Simulation summary

crystal; symmetry; system; functional; remark; formation energy per atom [eV/atom]; measured
CaGe₄MgO₁₀; Pmc2₁; -; SevenNet-0 (machine-learned potential); -; -2.02; -
FeSi₂Ti₂; P4/mbm; -; HSE06; doubtful: it includes the strain energy of another functional's geometry; -0.67; -
Ga₄LaTi₂; I4/mmm; -; PET-MAD-S 1.6 (machine-learned potential); -; -0.56; -
CuGe₂P₃; Imm2; -; MS1; doubtful: it includes the strain energy of another functional's geometry; -0.08; -
Ca₂In₂S₅; P3̄m1; sheet, number of layers: 1; rVV10; -; -1.37; -
C₆Cr₂₃; Fm3̄m; -; HSE06; -; 0.78; formation enthalpy -87.2 kcal/mol (298 K)
V4N2PAs; P-6m2; -; HSE06; doubtful: it includes the strain energy of another functional's geometry; -0.88; -
Cd₂S₂Te₃Zn₃; R3m; -; PBEsol; -; -0.46; -
Ti3Ir2NiInAl2; Amm2; -; r²SCAN; -; -0.76; -
BiCu₂F₄S₂Sb; Amm2; -; HSE06; -; -1.35; -
Ag₃AuSb₄Sn₄; P4̄3m; -; PBEsol; -; 0.02; -
CoGe₂Zr₃; Pnma; -; PBEsol; -; -0.78; -
In3PSb2; Cm; -; optPBE-vdW; doubtful: it includes the strain energy of another functional's geometry; -0.10; -
Fe₂Ni₅Pd₄; C2/m; -; HSE06; doubtful: the cells may be in different spin or electronic states, so their differences needn't come from the stated change; -0.24; -
Bi₂Fr₉Sb; Immm; -; PET-MAD-S 1.6 (machine-learned potential); doubtful: it relaxed to a cell whose proportions differ from the given one's by over 8%; -0.28; -
AsMgPSn; Cc; -; PBEsol; -; -0.28; -
orthorhombic BCr₂; -; -; HSE06; doubtful: it includes the strain energy of another functional's geometry; 0.32; -
GaRuV; I4mm; -; HSE06; doubtful: it includes the strain energy of another functional's geometry; -0.46; -
Li3ClI2; Imm2; -; HSE06; -; -1.59; -
BaSi4O9; P-6c2; -; PBEsol+D3(BJ); doubtful: it includes the strain energy of another functional's geometry; -2.94; -
Hf₂S₂SeTe; -; sheet; r²SCAN; -; -1.54; -
Nb₃Te₂; I4/mmm; -; vdW-DF3-opt2; doubtful: it includes the strain energy of another functional's geometry; -0.34; -
Ba3IrO6; C2/m; -; LDA; doubtful: it includes the strain energy of another functional's geometry; -2.46; -
Ge₇N₁₆Si; R3̄; -; PBEsol; -; -0.05; -
BaIr₄Sr₃; Pm; -; r²SCAN; -; -0.33; -
Cd₄Se₇TeZn₄; P3m1; -; LDA; doubtful: it includes the strain energy of another functional's geometry; -0.52; -
S₄SeSn₄; I4/m; -; HSE06; doubtful: it includes the strain energy of another functional's geometry; -0.30; -
VW₈; I4/mmm; -; PBEsol; -; -0.04; -
NbTi₂; I4/mmm; -; LDA; doubtful: it includes the strain energy of another functional's geometry; 0.07; -
Al₂AsCuSe₂; I4̄m2; -; PBEsol; -; -0.53; -
beta-GaNaO₂; -; -; SevenNet-0 (machine-learned potential); -; -1.90; -
GeTaV; Pnma; -; mBEEF; doubtful: it includes the strain energy of another functional's geometry; -0.46; -